DFT results

r²SCAN+rVV10 run on C17H11IN6 (Cc, no. 9) finished: ΔE_hull = 308 meV atom⁻¹, cohesive energy = 5.23 eV per atom, density = 1.66 g cm⁻³, energy of formation including the spin-orbit interaction = 0.116 eV per atom
r²SCAN+rVV10 run on CuGaI3Cl (P1, no. 1) finished: ΔE_hull = 14 meV atom⁻¹, cohesive energy = 2.75 eV per atom, density = 4.60 g cm⁻³, energy of formation including the spin-orbit interaction = -0.603 eV per atom
r²SCAN+U run on Cr2Ti5O13 (P-1, no. 2) finished: ΔE_hull = 28 meV atom⁻¹, density = 4.43 g cm⁻³
r²SCAN+rVV10 run on NpO2I (P2_1/m, no. 11) finished: ΔE_hull = 193 meV atom⁻¹, cohesive energy = 5.60 eV per atom, density = 7.31 g cm⁻³, energy of formation including the spin-orbit interaction = -2.625 eV per atom